Computed values

Formula, Symmetry, Method, Result
ZnIn14Ga, Cmmm, DFT (r2SCAN), cell volume per atom 25.1 Å3/atom
Cs(NH₃)₂Te, #15, r2SCAN+rVV10, density of states at the Fermi level with spin-orbit coupling 0.013 per eV per atom
NbCoGa, #189, DFT (r2SCAN), resistivity–mean free path product along the worst axis 348 ×10⁻¹⁶ Ω m²; transport spin polarisation 27 %
CdZnO2, R3m, DFT (r2SCAN), per-atom electron population of the occupied Cd(4d) states 9.9; centroid of the occupied Cd 4d PDOS (E_VBM = 0) -6.76 eV; per-atom electron population of the occupied Zn(3d) states 9.9; centroid of the occupied Zn 3d PDOS (E_VBM = 0) -4.61 eV; per-atom electron population of the occupied O(2p) states 5.3; centroid of the occupied O 2p PDOS (E_VBM = 0) -2.47 eV
CuMg2O3, Immm, r2SCAN+U, per-atom electron population of the occupied Cu(3d) states 9.2; centroid of the occupied Cu 3d PDOS (E_VBM = 0) -3.93 eV; per-atom electron population of the occupied O(2p) states 5.4; centroid of the occupied O 2p PDOS (E_VBM = 0) -3.06 eV
GdNi₂Ga₃, #191, DFT (r2SCAN), avg. Bader charge (Gd) 1.53 e; avg. Bader charge (Ni) -0.51 e; avg. Bader charge (Ga) -0.17 e
MgIn4Sn, P-6m2, DFT (r2SCAN), density of states at the Fermi level with spin-orbit coupling 0.45 per eV per atom
MnBO3, P-1, r2SCAN+U, elastic tensor component C24 -37.2 GPa; elastic tensor component C25 -5.5 GPa; elastic tensor component C26 -3.4 GPa; elastic tensor component C34 -48.3 GPa; elastic tensor component C35 -30.0 GPa; elastic tensor component C36 0.5 GPa